Palladium replacing cadmium in cadmium telluride (1 in 16) was studied in r2SCAN+rVV10 (remark: doubtful), where its substitution energy equals 1.8 eV. Copper replacing ruthenium in Nb4VRu in P4/mmm (1 in 4) was studied in PET-MAD-S 1.6 (machine-learned potential), where its substitution energy equals 1.2 eV. Within MACE-MPA-0 (machine-learned potential), Ba substituting for La in La2BiS in R-3m (1 in 14) is found to have a substitution energy of 0.6 eV. Lead replacing gallium in Pd7GaAs2 in I4/mmm (1 in 5) was studied in r2SCAN-L (remark: doubtful: it includes the strain energy of another functional's geometry), where its substitution energy equals 0.8 eV. Se substituting for Sb in Ba2HgSbBi in Cmc21 (1 in 6) was studied in PBEsol+D3 (remark: doubtful: it includes the strain energy of another functional's geometry), where its substitution energy equals -1.4 eV. Within GGA-PBEsol, lithium replacing gold in L10 AuCu in P4/mmm (1 in 16) is found to have a substitution energy of -0.4 eV. Lead replacing aluminum (site 3 of 3) in HfNi4Al3 in P4/mmm (1 in 12) was studied in r2SCAN+SOC (remark: doubtful: it includes the strain energy of another functional's geometry), where its substitution energy equals 2.7 eV. Aluminum replacing indium in ZrNi4In in F-43m (1 in 4) was studied in GGA-PBEsol, where its substitution energy equals -0.5 eV. Within vdW-DF-C09, palladium replacing titanium in titanium trisulfide in P21/m (1 in 8) (remark: doubtful: it includes the strain energy of another functional's geometry) is found to have a substitution energy of 4.7 eV. Within r²SCAN, Cl substituting for O (4-fold site) in BaTiAs2O8 in P-3 (1 in 24) is found to have a substitution energy of 2.1 eV. Boron replacing carbon (next to 6 Nb) in TaNb2MoC2 in P3m1 (1 in 8) was studied in PET-MAD-S 1.6 (machine-learned potential), where its substitution energy equals 0.4 eV. Within rVV10, Ge substituting for Sn in Mo3SnS6Se2 in P3m1 (1 in 4) is found to have a substitution energy of -0.3 eV.